First-principles data

Calculations on Au on Al's site in α-Al2O3 in R-3c (charge -2, Au relaxed off the site, no free-carrier scattering, 1e20 defects/cm³) with PBEsol (partly with r2SCAN force constants) + T-matrix and Boltzmann transport (remark: the same calculation in r2SCAN missed its lab check on dopants that give free carriers; the defect's scattering is probably a little low) yield an average inverse relaxation time for phonon-defect scattering at 2 THz of 130 ns⁻¹, an average inverse relaxation time for phonon-defect scattering at 3 THz of 74 ns⁻¹, an average inverse relaxation time for phonon-defect scattering at 4 THz of 47 ns⁻¹, an average inverse relaxation time for phonon-defect scattering at 6 THz of 140 ns⁻¹, an average inverse relaxation time for phonon-defect scattering at 8 THz of 190 ns⁻¹ and an average inverse relaxation time for phonon-defect scattering at 12 THz of 230 ns⁻¹. With r2SCAN + T-matrix and Boltzmann transport, we obtain for Ti on B's site in cubic BAs in F-43m (neutral, 1 unpaired electron, Ti relaxed off the site, like an interstitial beside a vacancy, 1e20 defects/cm³) (remark: this method missed its lab check; leaves out scattering by the defect's spin or reorientation; rough, as its electronic state depends on the k-points) an average inverse relaxation time for phonon-defect scattering at 1.5 THz of 2.9 ns⁻¹, an average inverse relaxation time for phonon-defect scattering at 2 THz of 18 ns⁻¹, an average inverse relaxation time for phonon-defect scattering at 3 THz of 210 ns⁻¹, an average inverse relaxation time for phonon-defect scattering at 4 THz of 150 ns⁻¹, an average inverse relaxation time for phonon-defect scattering at 6 THz of 150 ns⁻¹ and an average inverse relaxation time for phonon-defect scattering at 8 THz of 120 ns⁻¹. With PBEsol (partly with r2SCAN force constants) + T-matrix and Boltzmann transport, we obtain for the point defect Ta$_{Zn}$ in rhombohedral ZnInGaO$_{4}$ in No. 160 (ordered model, charge +3, no free-carrier scattering, 1e20 defects/cm³) (remark: the same calculation in r2SCAN missed its lab check on dopants that give free carriers; the defect's scattering is probably a little low; the real, disordered material conducts heat much less well) an average inverse relaxation time for phonon-defect scattering at 0.5 THz of 0.11 ns⁻¹, an average inverse relaxation time for phonon-defect scattering at 1 THz of 2.0 ns⁻¹, an average inverse relaxation time for phonon-defect scattering at 1.5 THz of 15 ns⁻¹, an average inverse relaxation time for phonon-defect scattering at 2 THz of 180 ns⁻¹, an average inverse relaxation time for phonon-defect scattering at 3 THz of 83 ns⁻¹ and an average inverse relaxation time for phonon-defect scattering at 4 THz of 100 ns⁻¹. Calculations on Ge on Al's site in zinc-blende AlP in F-43m (charge +1, no free-carrier scattering, 1e20 defects/cm³) with HSE06 (partly with r2SCAN force constants) + T-matrix and Boltzmann transport (remark: the same calculation in r2SCAN missed its lab check on dopants that give free carriers; the defect's scattering is probably a little low) yield an average inverse relaxation time for phonon-defect scattering at 1 THz of 0.11 ns⁻¹, an average inverse relaxation time for phonon-defect scattering at 1.5 THz of 0.64 ns⁻¹, an average inverse relaxation time for phonon-defect scattering at 2 THz of 2.6 ns⁻¹, an average inverse relaxation time for phonon-defect scattering at 3 THz of 31 ns⁻¹, an average inverse relaxation time for phonon-defect scattering at 4 THz of 57 ns⁻¹ and an average inverse relaxation time for phonon-defect scattering at 6 THz of 29 ns⁻¹. Calculations on the point defect H$_{i}$ in cubic BN (charge +1, no free-carrier scattering, 1e20 defects/cm³) with r2SCAN + T-matrix and Boltzmann transport (remark: this method missed its lab check on dopants that give free carriers; the defect's scattering is probably a little low; rough, as an atom is too loosely held to be harmonic) yield an average inverse relaxation time for phonon-defect scattering at 3 THz of 0.20 ns⁻¹, an average inverse relaxation time for phonon-defect scattering at 4 THz of 0.74 ns⁻¹, an average inverse relaxation time for phonon-defect scattering at 6 THz of 6.3 ns⁻¹, an average inverse relaxation time for phonon-defect scattering at 8 THz of 62 ns⁻¹, an average inverse relaxation time for phonon-defect scattering at 12 THz of 110 ns⁻¹ and an average inverse relaxation time for phonon-defect scattering at 16 THz of 55 ns⁻¹. Calculations on Mo on Ga's site in alpha-Ga2O3 in R-3c (charge +3, no free-carrier scattering, 1e20 defects/cm³) with r2SCAN + T-matrix and Boltzmann transport (remark: this method missed its lab check on dopants that give free carriers; the defect's scattering is probably a little low; the change in the bonds probably reaches beyond the atoms calculated) yield an average inverse relaxation time for phonon-defect scattering at 1.5 THz of 4.3 ns⁻¹, an average inverse relaxation time for phonon-defect scattering at 2 THz of 19 ns⁻¹, an average inverse relaxation time for phonon-defect scattering at 3 THz of 160 ns⁻¹, an average inverse relaxation time for phonon-defect scattering at 4 THz of 130 ns⁻¹, an average inverse relaxation time for phonon-defect scattering at 6 THz of 130 ns⁻¹ and an average inverse relaxation time for phonon-defect scattering at 8 THz of 140 ns⁻¹. Calculations on the point defect As$_{N}$ in wurtzite AlN (charge +1, 1 unpaired electron, no free-carrier scattering, 1e20 defects/cm³) with r2SCAN + T-matrix and Boltzmann transport (remark: this method missed its lab check on dopants that give free carriers; the defect's scattering is probably a little low; leaves out scattering by the defect's spin or reorientation) yield an average inverse relaxation time for phonon-defect scattering at 2 THz of 6.4 ns⁻¹, an average inverse relaxation time for phonon-defect scattering at 3 THz of 97 ns⁻¹, an average inverse relaxation time for phonon-defect scattering at 4 THz of 490 ns⁻¹, an average inverse relaxation time for phonon-defect scattering at 6 THz of 220 ns⁻¹, an average inverse relaxation time for phonon-defect scattering at 8 THz of 170 ns⁻¹ and an average inverse relaxation time for phonon-defect scattering at 12 THz of 160 ns⁻¹. With HSE06 (partly with r2SCAN force constants) + T-matrix and Boltzmann transport, we obtain for Mn on C's site in 3C-SiC in F-43m (charge +1, 2 unpaired electrons, Mn relaxed off the site, like an interstitial beside a vacancy, no free-carrier scattering, 1e20 defects/cm³) (remark: the same calculation in r2SCAN missed its lab check on dopants that give free carriers; the defect's scattering is probably a little low; leaves out scattering by the defect's spin or reorientation; from a small supercell, whose images affect the defect strongly) an average inverse relaxation time for phonon-defect scattering at 2 THz of 0.60 ns⁻¹, an average inverse relaxation time for phonon-defect scattering at 3 THz of 5.0 ns⁻¹, an average inverse relaxation time for phonon-defect scattering at 4 THz of 83 ns⁻¹, an average inverse relaxation time for phonon-defect scattering at 6 THz of 220 ns⁻¹, an average inverse relaxation time for phonon-defect scattering at 8 THz of 210 ns⁻¹ and an average inverse relaxation time for phonon-defect scattering at 12 THz of 150 ns⁻¹. With PBEsol (partly with r2SCAN force constants) + T-matrix and Boltzmann transport, we obtain for the point defect S$_{P}$ in zinc blende GaP (charge +1, no free-carrier scattering, 1e20 defects/cm³) (remark: the same calculation in r2SCAN missed its lab check on dopants that give free carriers; the defect's scattering is probably a little low) an average inverse relaxation time for phonon-defect scattering at 0.5 THz of 0.0011 ns⁻¹, an average inverse relaxation time for phonon-defect scattering at 1 THz of 0.022 ns⁻¹, an average inverse relaxation time for phonon-defect scattering at 1.5 THz of 0.19 ns⁻¹, an average inverse relaxation time for phonon-defect scattering at 2 THz of 1.6 ns⁻¹ and an average inverse relaxation time for phonon-defect scattering at 3 THz of 16 ns⁻¹. Calculations on interstitial H in zinc-blende GaAs in F-43m (charge -1, no free-carrier scattering, 1e20 defects/cm³) with r2SCAN + T-matrix and Boltzmann transport (remark: this method missed its lab check on dopants that give free carriers; the defect's scattering is probably a little low) yield an average inverse relaxation time for phonon-defect scattering at 0.5 THz of 0.042 ns⁻¹, an average inverse relaxation time for phonon-defect scattering at 1 THz of 1.0 ns⁻¹, an average inverse relaxation time for phonon-defect scattering at 1.5 THz of 33 ns⁻¹, an average inverse relaxation time for phonon-defect scattering at 2 THz of 71 ns⁻¹, an average inverse relaxation time for phonon-defect scattering at 3 THz of 41 ns⁻¹ and an average inverse relaxation time for phonon-defect scattering at 4 THz of 89 ns⁻¹. Calculations on the point defect Zn$_{Ga}$ in wurtzite GaN in No. 186 (charge -1, no free-carrier scattering, 1e20 defects/cm³) with r2SCAN + T-matrix and Boltzmann transport (remark: this method missed its lab check on dopants that give free carriers; the defect's scattering is probably a little low) yield an average inverse relaxation time for phonon-defect scattering at 1 THz of 0.012 ns⁻¹, an average inverse relaxation time for phonon-defect scattering at 1.5 THz of 0.062 ns⁻¹, an average inverse relaxation time for phonon-defect scattering at 2 THz of 0.20 ns⁻¹, an average inverse relaxation time for phonon-defect scattering at 3 THz of 1.2 ns⁻¹, an average inverse relaxation time for phonon-defect scattering at 4 THz of 11 ns⁻¹ and an average inverse relaxation time for phonon-defect scattering at 6 THz of 25 ns⁻¹. With PBEsol (partly with r2SCAN force constants) + T-matrix and Boltzmann transport, we obtain for the point defect Ni$_{Ge}$ in zinc blende GeSi (ordered model, neutral, 1e20 defects/cm³) (remark: the same calculation in r2SCAN missed its lab check; rough, as its electronic state depends on the k-points; the real, disordered material conducts heat much less well; the force constants are rough) an average inverse relaxation time for phonon-defect scattering at 0.5 THz of 0.68 ns⁻¹, an average inverse relaxation time for phonon-defect scattering at 1 THz of 37 ns⁻¹, an average inverse relaxation time for phonon-defect scattering at 1.5 THz of 270 ns⁻¹, an average inverse relaxation time for phonon-defect scattering at 2 THz of 66 ns⁻¹, an average inverse relaxation time for phonon-defect scattering at 3 THz of 100 ns⁻¹ and an average inverse relaxation time for phonon-defect scattering at 4 THz of 77 ns⁻¹.